Calculated properties

Formula; Space group; Case; Theory; Remark; Energy of formation [eV]
La₂Pd₄Ge₃As; P4mm, #99; neutral missing La atom (next to 8 Ge and 8 Pd), 30-atom cell, from the pure elements; DFT (PBEsol); -; 4.68
InGa₃AsSb₃; R3m, #160; neutral Ga-on-In antisite defect, 32-atom cell, from the pure elements; r2SCAN+D4; doubtful: it includes the strain energy of another functional's geometry; -0.13
CdHg₆ZnSe₈; P4̄2m, #111; neutral missing Hg atom (site 3 of 3), 32-atom cell, from the pure elements; hybrid DFT (HSE06); doubtful: it includes the strain energy of another functional's geometry; 2.94
La₂Pd₄Zn₃In; P4̄m2, #115; neutral missing La atom, 30-atom cell, from the pure elements; hybrid DFT (HSE06); doubtful: it includes the strain energy of another functional's geometry; 3.59
GaAl₃P₂As₂; R3m, #160; neutral Cu interstitial, 32-atom cell, from the pure elements; r2SCAN+D3(BJ); -; 2.25
Ta₅Cu₄Ge₄; P1̄, #2; neutral N interstitial, 26-atom cell, from the pure elements; hybrid DFT (HSE06); doubtful: it includes the strain energy of another functional's geometry; -0.17
ScPtNiSn; F-43m; neutral Sn vacancy, 32-atom cell, from the pure elements; DFT (r2SCAN); -; 2.54
K₂LiAs; Cmcm, #63; neutral As-on-Li antisite defect, 32-atom cell, from the pure elements; hybrid DFT (HSE06); doubtful: it includes the strain energy of another functional's geometry; 0.64
Ti₄GaGe₇; C2, #5; neutral missing Ti atom (next to 10 Ge), 48-atom cell, from the pure elements; hybrid DFT (HSE06); doubtful: it includes the strain energy of another functional's geometry; 3.04
ZrTiPd14; P4/mmm; neutral Ti-on-Pd antisite (site 3 of 5), 32-atom cell, from the pure elements; DFT (r2SCAN); -; -2.28
Cd₄ZnSSe₄; R3m, #160; neutral S interstitial, 30-atom cell, from the pure elements; MS-B86bl; doubtful: it includes the strain energy of another functional's geometry; 1.74
MgRh₂Pt; P4/mmm, #123; neutral missing Pt atom, 32-atom cell, from the pure elements; DFT (r2SCAN); -; 2.67
MoBiO₄; Pnc2, #30; neutral Bi-on-Mo antisite defect, 24-atom cell, from the pure elements; r2SCAN+rVV10; -; 1.88
Mg₂Rh; Cmcm, #63; neutral N interstitial, 36-atom cell, Mg-rich; DFT (r2SCAN); -; 0.19
Cd₅ZnS₄Se₂; P3m1, #156; neutral missing S atom (site 4 of 4), 36-atom cell, from the pure elements; DFT (PBEsol); -; 2.57
La3ZnO; Imma; neutral C interstitial, 30-atom cell, from the pure elements; MACE-MPA-0 (machine-learned potential); doubtful: the cell, or its vacuum, may be too small for this result; 0.00
Ge7Si; Pm; neutral Si vacancy (site 1 of 2), 32-atom cell, Si-rich; r2SCAN-L; doubtful: it includes the strain energy of another functional's geometry; 2.17
SrB2MnO6; R-3; neutral B-on-Mn antisite, 40-atom cell, from the pure elements; DFT (PBEsol); -; 2.11
ordered HfS₁.₆Se₀.₄; P3m1, #156; neutral Se-on-S antisite defect (site 8 of 8), 45-atom cell, from the pure elements; DFT (PBEsol); doubtful: it includes the strain energy of another functional's geometry; 0.50
TaNb₂Si₂; P4/mbm, #127; neutral missing Ta atom, 30-atom cell, from the pure elements; TM; doubtful: it includes the strain energy of another functional's geometry; 2.66
TiNbZnSn; Pmmm, #47; neutral missing Nb atom, 32-atom cell, from the pure elements; DFT (r2SCAN); -; 0.85
AgInGa2; P4/mmm; neutral In-on-Ag antisite, 32-atom cell, from the pure elements; hybrid DFT (HSE06); doubtful: it includes the strain energy of another functional's geometry; 0.20
AcTlI; -; neutral Tl-on-I antisite defect in a sheet, 24-atom cell, from the pure elements; DFT (r2SCAN); -; 4.08
Ag₅PS₄Cl₂; Cm, #8; neutral missing Ag atom (3-fold site), 36-atom cell, from the pure elements; MACE-MPA-0 (machine-learned potential); -; 0.12
Pd₂CuAl₃; P3̄m1, #164; neutral Pd-on-Cu antisite defect, 36-atom cell, from the pure elements; DFT (PBEsol); doubtful; -1.39
Cd3Hg3SeTe5; P1; neutral Cd vacancy (site 3 of 3), 24-atom cell, from the pure elements; hybrid DFT (HSE06); doubtful: it includes the strain energy of another functional's geometry; 3.16
WPd2; I4/mmm; neutral Pd-on-W antisite, 27-atom cell, Pd-rich; DFT (PBEsol); -; -0.14
Ta₆Nb₂CN₃; P2/m, #10; neutral missing Ta atom (site 1 of 3), 24-atom cell, from the pure elements; OFR2; doubtful: it includes the strain energy of another functional's geometry; 4.08
TaW3S4Se4; Pmm2; neutral Se-on-S antisite (next to 1 Ta and 2 W), 24-atom cell, from the pure elements; MS0; doubtful: it includes the strain energy of another functional's geometry; 0.45
Cd₃Zn₃S₂Se₄; Pm, #6; neutral missing Zn atom (site 2 of 3), 24-atom cell, from the pure elements; DFT (r2SCAN); -; 3.81
YCo₂Zn; R3m, #160; neutral missing Zn atom, 32-atom cell, from the pure elements; DFT (PBEsol); -; 1.38
Na2LaYSe4; P2/m; neutral La-on-Y antisite, 32-atom cell, from the pure elements; N12; doubtful: it includes the strain energy of another functional's geometry; -0.38